DFT results

(10-10) surface of α-quartz SiO2 bearing 7.6 vicinal silanols per nm², band of the bend of OH bonded to Hf and Si (mixed with the Si-O stretch of O bonded to Hf and Si; the higher in wavenumber of 2 such; one mode per cell) at the reacting site after the step O-H* + HfCl4 → O-HfCl3* + HCl, 1.3 nm² per periodic cell by r2SCAN+rVV10 (remark: not checked against measurements; the product may have lower forms) -> IR intensity per cell with the field normal to the surface 330 km/mol